- Rh(CH2CHCH2)3 adsorbed on Rh(111) precovered with 1.9 CH2CHCH2 per nm², 1.57 nm² cell: optB88-vdW//rev-vdW-DF2 (remark: the same calculation in rev-vdW-DF2 missed its lab check on clean surfaces; it may split as it lands) change in E_ads with respect to the pristine surface (positive = less strongly bound) 0.23 eV
- Mo((CH3)3CN)2(N(CH3)2)2 adsorbed on Mo(321) precovered with 9.0 NH per nm², 1.67 nm² cell: RPBE//rev-vdW-DF2 (remark: the same calculation in rev-vdW-DF2 missed its lab check on clean surfaces; the layer rearranges into a higher form than its reference, and a lower one may exist; it may split as it lands; an adsorbed state may be short-lived; the search may have missed a lower arrangement of the layer) change in E_ads with respect to the pristine surface (positive = less strongly bound) 1.60 eV
- adsorbed NiCl2 on NiSi(111) (mixed Ni/Si termination, Cl precoverage 6.9 nm⁻²), 1.16 nm² cell: RPBE//rev-vdW-DF2 (remark: the same calculation in rev-vdW-DF2 missed its lab check on clean surfaces; the layer rearranges into a higher form than its reference, and a lower one may exist; it may split as it lands) change in E_ads with respect to the pristine surface (positive = less strongly bound) 2.16 eV
- Co(CH2CHCH2)(CO)3 adsorbed on Co/Si-terminated CoSi(100) precovered with 6.4 Cl per nm², 1.56 nm² cell: RPBE//rev-vdW-DF2 (remark: the same calculation in rev-vdW-DF2 missed its lab check on clean surfaces; the surface itself rearranges; the layer rearranges into a higher form than its reference, and a lower one may exist; an adsorbed state may be short-lived) change in E_ads with respect to the pristine surface (positive = less strongly bound) 2.56 eV
- SiH3N(CH3)2 adsorbed on Si-terminated NbSi2(10-12) precovered with 7.8 CH3 per nm², 1.53 nm² cell: rev-vdW-DF2 (remark: this method missed its lab check on clean surfaces; the surface itself rearranges; an adsorbed state may be short-lived; it may split as it lands; may include a further rebuilding of the surface; it binds differently on the clean surface) change in E_ads with respect to the pristine surface (positive = less strongly bound) 1.35 eV
- AlH3(N(CH3)3) adsorbed on Al-terminated θ-CuAl2(001) precovered with 1.1 hfac per nm², 1.83 nm² cell, hfac: hexafluoroacetylacetonate: r2SCAN+rVV10//rev-vdW-DF2 (remark: the same calculation in rev-vdW-DF2 missed its lab check on clean surfaces; the clean surface's cell may differ in width) change in E_ads with respect to the pristine surface (positive = less strongly bound) -0.19 eV
- SiH3 on MnP-type RhSi(011) (axes b < a < c), Si termination, precovered with 12.6 Si per nm², 1.58 nm² cell: optB88-vdW//rev-vdW-DF2 (remark: the same calculation in rev-vdW-DF2 missed its lab check on clean surfaces; an adsorbed state may be short-lived; the search may have missed a lower arrangement of the layer) change in E_ads with respect to the pristine surface (positive = less strongly bound) 0.35 eV
- IrCl(CO)3 adsorbed on Si-terminated IrSi(011) (axes b < a < c) precovered with 7.6 I per nm², 1.57 nm² cell: optB88-vdW//rev-vdW-DF2 (remark: the same calculation in rev-vdW-DF2 missed its lab check on clean surfaces; an adsorbed state may be short-lived; it may split as it lands; it binds differently on the clean surface) change in E_ads with respect to the pristine surface (positive = less strongly bound) 2.13 eV
- adsorbed SiH3N(CH3)2 on the Si-terminated CoSi2(111) slab with a preadsorbed acac coverage of 3.4 nm⁻², 1.49 nm² cell, acac: acetylacetonate: r2SCAN+rVV10//rev-vdW-DF2 (remark: the same calculation in rev-vdW-DF2 missed its lab check on clean surfaces; the surface itself rearranges; the layer rearranges into a lower form than its reference; an adsorbed state may be short-lived; it may split as it lands; the layer has a lower arrangement that the search missed; the clean surface's cell may differ in width; it binds differently on the clean surface) change in E_ads with respect to the pristine surface (positive = less strongly bound) 0.80 eV
- HI* on C2H5-precovered Ru(0001), 5.9 C2H5 nm⁻², 1.02 nm² cell: r2SCAN+rVV10//rev-vdW-DF2 (remark: the same calculation in rev-vdW-DF2 missed its lab check on clean surfaces; an adsorbed state may be short-lived; it binds differently on the clean surface) change in E_ads with respect to the pristine surface (positive = less strongly bound) 0.60 eV
- Si2Cl6 adsorbed on the N(CH3)2-precovered Si-terminated Mo3Si(110) surface (3.0 N(CH3)2/nm²), 1.35 nm² cell: RPBE//rev-vdW-DF2 (remark: the same calculation in rev-vdW-DF2 missed its lab check on clean surfaces; it binds differently on the clean surface) change in E_ads with respect to the pristine surface (positive = less strongly bound) -0.64 eV
- Ta(CH3)3Cl2 adsorbed on Cl-precovered (7.9 nm⁻²) Si-terminated TaSi2(10-12), 1.53 nm² cell: optB88-vdW//rev-vdW-DF2 (remark: the same calculation in rev-vdW-DF2 missed its lab check on clean surfaces; the surface itself rearranges; the layer rearranges into a lower form than its reference; may include a further rebuilding of the surface; it binds differently on the clean surface) change in E_ads with respect to the pristine surface (positive = less strongly bound) 0.50 eV
- Ti(N(CH3)2)3Cp adsorbed on Si-terminated C54-TiSi2(111) precovered with 7.7 CH3 per nm², 1.82 nm² cell: optB88-vdW//rev-vdW-DF2 (remark: the same calculation in rev-vdW-DF2 missed its lab check on clean surfaces; it binds differently on the clean surface) change in E_ads with respect to the pristine surface (positive = less strongly bound) 0.48 eV
- Al(CH3)3 adsorbed on Al-terminated RuAl(100) precovered with 1.9 chd per nm², 1.61 nm² cell, chd: 1,3-cyclohexadiene: optB88-vdW//rev-vdW-DF2 (remark: the same calculation in rev-vdW-DF2 missed its lab check on clean surfaces; the clean surface's cell may differ in width) change in E_ads with respect to the pristine surface (positive = less strongly bound) -0.09 eV
- CHOH on (211)-oriented iridium with a preadsorbed MeCp density of 1.6 × 10¹⁴ cm⁻², 1.82 nm² cell: RPBE//rev-vdW-DF2 (remark: the same calculation in rev-vdW-DF2 missed its lab check on clean surfaces; the clean surface's cell may differ in width) change in E_ads with respect to the pristine surface (positive = less strongly bound) 0.04 eV
- SiH3SiHSiH3 on tetragonal MoSi2(112), Si-terminated, precovered with (CH3)3CN (2.4 nm⁻²), 1.65 nm² cell: RPBE//rev-vdW-DF2 (remark: the same calculation in rev-vdW-DF2 missed its lab check on clean surfaces; the layer rearranges into a higher form than its reference, and a lower one may exist; the clean surface's cell may differ in width) change in E_ads with respect to the pristine surface (positive = less strongly bound) 1.23 eV